DFT results

[DFT (LDA)] monolayer of SnS-type SnGeSe₂ whose upper sublayer holds Ge and Se and whose lower sublayer holds Sn and Se, optimized from a polar starting geometry (remark: not checked against measurements): calculated VBM–CBM gap = 0.77 eV
[HSE06 on r²SCAN+rVV10 geometries] layered hexagonal phase of ZnO with a calcium cation fraction of 25%, constrained to stay flat, epitaxial constraint: wurtzite-phase (0001), biaxial strain +3%, single quasirandom configuration, Zn₃₆Ca₁₂O₄₈ (remark: this method missed its lab check): calculated VBM–CBM gap (counting any defect levels) = 3.26 eV
[r²SCAN+rVV10] (Mg, Zr) co-doped layered hexagonal Al₀.₇₅Sc₀.₂₅N with 4.17% Mg and 4.17% Zr on the cation sites, layers held flat, relaxed lattice parameters and positions (zero stress), one Al₃₂Sc₁₂Zr₂Mg₂N₄₈ SQS, no configurational averaging (remark: the same calculation in HSE06 missed its lab check): calculated VBM–CBM gap (counting any defect levels) = 2.06 eV
[HSE06 on r²SCAN+rVV10 geometries] HfO₂, tetragonal, S.G. P42/nmc, cation sites 3.12% Si and 3.12% Ti, relaxed lattice parameters and positions (zero stress), one Hf₃₀SiTiO₆₄ SQS, no configurational averaging (remark: not checked against measurements; the tetragonal cell is distorted, and is tetragonal only on average): calculated VBM–CBM gap (counting any defect levels) = 5.08 eV
[HSE06 on r²SCAN+rVV10 geometries] anatase TiO2 with 4 V for Ti and 1 Ti vacancy in 12 formula units, lowest arrangement found, stress-free, space group P1 (remark: not checked against measurements): calculated VBM–CBM gap = 3.25 eV
[DFT-r2SCAN] layered hexagonal phase of Zn₀.₆₇Mg₀.₃₃O with lanthanum on 4.17% of the cation sites and a compensating cation-vacancy concentration of 2.08% of those sites, constrained to stay flat, relaxed lattice parameters and positions (zero stress), one Zn₂₉Mg₁₆La₂O₄₈ SQS, no configurational averaging (remark: the same calculation in HSE06 missed its lab check): calculated VBM–CBM gap (counting any defect levels) = 2.04 eV
[HSE06 on r²SCAN+rVV10 geometries] perovskite cell of 8 CaTiO₃ units with 1 of its titanium atoms replaced by cerium, sp. gr. P1, zero external stress (remark: not checked against measurements): calculated VBM–CBM gap = 4.08 eV
[HSE06 on r²SCAN+rVV10 geometries] Mg-Ta co-doped m-ZrO₂ (P21/c), 3.12 cat% Mg and 6.25 cat% Ta, relaxed lattice parameters and positions (zero stress), one Zr₂₉Ta₂MgO₆₄ SQS, no configurational averaging (remark: not checked against measurements): calculated VBM–CBM gap (counting any defect levels) = 5.06 eV
[DFT-HSE06] wurtzite GaN with 8.33% Sr and 8.33% Zr on the cation sublattice, relaxed lattice parameters and positions (zero stress), one Ga₄₀Sr₄Zr₄N₄₈ SQS, no configurational averaging (remark: this method missed its lab check): calculated VBM–CBM gap (counting any defect levels) = 2.64 eV
[r²SCAN+rVV10] 180° wall with an (010) wall plane in the polar o-phase (Pca2_1) of HfO₂, tetragonal mode not reversed, polar layers unshifted, strain ⊥ P: 0% along a, +1.5% along b (remark: not checked against measurements): calculated VBM–CBM gap (of a single domain, on the supercell's k-mesh) = 4.96 eV, calculated VBM–CBM gap (with the walls, on the supercell's k-mesh) = 4.81 eV, valence band edge relative to the single-domain value = 0.17 eV, Ec − Ec(single domain) = 0.01 eV
[HSE06 on r²SCAN+rVV10 geometries] antipolar Pbca phase of HfO₂ with Y and Nb substituted on 6.25% and 6.25% of the cation sites, respectively, εxx = εyy = -2% referred to the polar phase's (001) plane, this phase's own lowest-energy orientation, one SQS realization, Hf₂₈Y₂Nb₂O₆₄ (remark: not checked against measurements): calculated VBM–CBM gap (counting any defect levels) = 4.68 eV
[HSE06 on r²SCAN+rVV10 geometries] layered hexagonal (held flat) AlN with Mg on 8.33% of the cation sites and Ti on 8.33% of the cation sites, clamped to the wurtzite phase's (0001) plane at +2% biaxial strain, one quasi-random Al40Mg4Ti4N48 cell (remark: this method missed its lab check): calculated VBM–CBM gap (counting any defect levels) = 2.25 eV
[HSE06 on r²SCAN+rVV10 geometries] polar orthorhombic (Pca21) HfO2 with Mg on 3.12% of the cation sites and compensating vacancies on 1.56% of the O sites, clamped to the polar phase's (001) plane at +2% biaxial strain, in its own lowest orientation, one quasi-random Hf31MgO63 cell (remark: not checked against measurements): calculated VBM–CBM gap (counting any defect levels) = 5.41 eV
[DD-PBE0 on r²SCAN+rVV10 geometries] perovskite SrTiO3 with 6 Ca for Sr and 6 Hf for Ti in 8 formula units, one quasi-random cell, stress-free, space group P1 (remark: not checked against measurements): calculated VBM–CBM gap = 5.21 eV
[DFT (LDA)] Ba-substituted Pbca Hf₀.₅Zr₀.₅O₂ (antipolar orthorhombic), Ba/(all cations) = 6.25%, compensating O vacancy site fraction = 3.12%, εxx = εyy = 0% referred to the polar phase's (111) plane, this phase's own lowest-energy orientation, one SQS realization, Hf₁₅Zr₁₅Ba₂O₆₂ (remark: not checked against measurements): calculated VBM–CBM gap (counting any defect levels) = 3.82 eV
[HSE06 on r²SCAN+rVV10 geometries] polar orthorhombic Hf₀.₅Zr₀.₅O₂ (space group Pca2_1) with 3.12% of the cations replaced by La and 1.56% of the anions replaced by F, relaxed lattice parameters and positions (zero stress), one Zr₁₆Hf₁₅LaO₆₃F SQS, no configurational averaging (remark: not checked against measurements): calculated VBM–CBM gap (counting any defect levels) = 5.69 eV
[DFT-r2SCAN] HfO₂ (Pbcn, SG 60) with aluminum at 12.5% of cation sites, charge neutrality being kept by oxygen vacancies at 3.12% of oxygen sites, εxx = εyy = 0% referred to the polar phase's (001) plane, this phase's own lowest-energy orientation, one SQS realization, Hf₂₈Al₄O₆₂ (remark: not checked against measurements): calculated VBM–CBM gap (counting any defect levels) = 4.58 eV
[r²SCAN+rVV10] perovskite-type SrZrO₃ with 2 Nd and 1 vacancy, both on the Sr sublattice, per 8 formula units, min-energy config. found, stress = 0, SG Pm (remark: not checked against measurements; 4f levels left out): calculated VBM–CBM gap = 4.34 eV
[DFT-PBEsol] praseodymium-doped tetragonal Hf₀.₅Zr₀.₅O₂ (space group P42/nmc) with Pr on 6.25% of its cation sites and compensating vacancies on 1.56% of its O sites, relaxed lattice parameters and positions (zero stress), one Hf₁₅Zr₁₅Pr₂O₆₃ SQS, no configurational averaging (remark: not checked against measurements; the tetragonal cell is distorted, and is tetragonal only on average; 4f levels left out): calculated VBM–CBM gap (counting any defect levels) = 4.04 eV
[HSE06 on r²SCAN+rVV10 geometries] cubic zinc-blende Zn₀.₆₇Mg₀.₃₃O with 16.7% of the cations substituted by Ca, relaxed lattice parameters and positions (zero stress), one Zn₂₄Mg₁₆Ca₈O₄₈ SQS, no configurational averaging (remark: this method missed its lab check): calculated VBM–CBM gap (counting any defect levels) = 3.53 eV
[DFT-PBEsol] layered hexagonal (held flat) AlN with Sr on 8.33% of the cation sites and Ge on 8.33% of the cation sites, stress-free, one quasi-random Al40Sr4Ge4N48 cell (remark: the same calculation in HSE06 missed its lab check): calculated VBM–CBM gap (counting any defect levels) = 1.97 eV
[HSE06 on r²SCAN+rVV10 geometries] bilayer of GaSe-type GaInS2 (S-Ga-In-S from the bottom) in AbbA CbbC stacking, stacking listed bottom to top, anions in uppercase (remark: not checked against measurements): calculated VBM–CBM gap = 2.31 eV
[one-shot HSE06 on r²SCAN+rVV10 orbitals and geometries] isolated slab with 3 metal-atom layers built from bulk P21/c Hf₀.₅Zr₀.₅O₂ in the (101) orientation, alternating Hf/Zr atomic layers, clean surfaces (remark: not checked against measurements; the film left that phase as it relaxed, and what it became depends on the search; the k-mesh can miss a band edge): calculated VBM–CBM gap (counting any surface states) = 6.28 eV
[DFT-HSE06] La-V co-doped m-Hf₀.₅Zr₀.₅O₂ (P21/c), 9.38 cat% La and 9.38 cat% V, relaxed lattice parameters and positions (zero stress), one Hf₁₃Zr₁₃La₃V₃O₆₄ SQS, no configurational averaging (remark: not checked against measurements): calculated VBM–CBM gap (counting any defect levels) = 3.76 eV
[DFT-r2SCAN] aluminum- and hydrogen-doped tetragonal HfO₂ (space group P42/nmc) with Al on 3.12% of the cation sites and H on 1.56% of the anion sites, relaxed lattice parameters and positions (zero stress), one Hf₃₁AlO₆₃H SQS, no configurational averaging (remark: not checked against measurements; the tetragonal cell is distorted, and is tetragonal only on average): calculated VBM–CBM gap (counting any defect levels) = 4.94 eV
[HSE06 on r²SCAN+rVV10 geometries] polar orthorhombic (Pca21) HfO2 with Ag on 6.25% of the cation sites and compensating vacancies on 4.69% of the O sites, stress-free, one quasi-random Hf30Ag2O61 cell (remark: not checked against measurements): calculated VBM–CBM gap (counting any defect levels) = 3.94 eV
[DD-PBE0 on r²SCAN+rVV10 geometries] perovskite BaTiO3 with 1 Bi for Ba and 1 Sc for Ti in 8 formula units, one quasi-random cell, stress-free, space group R3m (remark: not checked against measurements): calculated VBM–CBM gap = 4.17 eV
[DFT (LDA)] bilayer of MoSiGeN4 (N-Ge-N-Mo-N-Si-N from the bottom) on MoSiGeN4 (N-Si-N-Mo-N-Ge-N from the bottom) in AbBcBbA CbBaBbC stacking, stacking listed bottom to top, anions in uppercase (remark: not checked against measurements): calculated VBM–CBM gap = 1.25 eV
[HSE06 on r²SCAN+rVV10 geometries] wz-Al₀.₇₅Sc₀.₂₅N with Si and compensating vacancies on 6.25% and 2.08% of the cation lattice sites, respectively, (0001)-oriented film at +3% epitaxial strain, biaxial, one Al₃₂Sc₁₂Si₃N₄₈ special quasirandom structure, uniform switching through the hexagonal layered (h-BN-type) phase: calculated VBM–CBM gap (at the transition state) = 3.08 eV
[DFT (LDA)] (Zn, Mo) co-doped layered hexagonal GaN with 25% Zn and 8.33% Mo on the cation sites, layers held flat, relaxed lattice parameters and positions (zero stress), one Ga₃₂Zn₁₂Mo₄N₄₈ SQS, no configurational averaging (remark: the same calculation in HSE06 missed its lab check; a structure wasn't relaxed in its final electronic state): calculated VBM–CBM gap (counting any defect levels) = 0.10 eV
[HSE06 on r²SCAN+rVV10 geometries] wurtzite Al₀.₇₅Sc₀.₂₅N with 8.33% Ca and 8.33% Hf on the cation sublattice, stress-free, one Al₂₈Sc₁₂Hf₄Ca₄N₄₈ SQS, homogeneous ferroelectric reversal along the path through the layered-hexagonal nonpolar reference: calculated VBM–CBM gap (at the transition state) = 2.64 eV
[HSE06 on r²SCAN+rVV10 geometries] antipolar orthorhombic (Pbca) ZrO2 with La on 6.25% of the cation sites and compensating vacancies on 1.56% of the O sites, clamped to the polar phase's (001) plane at -1% biaxial strain, in its own lowest orientation, one quasi-random Zr30La2O63 cell (remark: not checked against measurements): calculated VBM–CBM gap (counting any defect levels) = 5.02 eV